- ordered Mg0.6Hg0.4Te [R3m], 1 GPa: DFT-LDA volume 32.2 Å³/atom
- Co3Ge [Pm-3m]: TPSS theoretical band gap 0.00 eV
- B4N2AsP [Pm], 4.5 GPa: HSE06 hybrid DFT (remark: doubtful) theoretical band gap 0.48 eV
- Ag6AsPS8 [Pm], uniaxial [100] strain of -1.6%: DD-PBE0 theoretical smallest direct gap 1.786 eV